First-principles data

According to DFT (r2SCAN), Li2BaBe4O6 in P4/ncc has an energy separation between the two highest valence bands of 0.00 eV. According to DFT (r2SCAN), triclinic InPO$_4$·H$_2$O in P$\bar{1}$ has an energy separation between the two highest valence bands of 0.10 eV.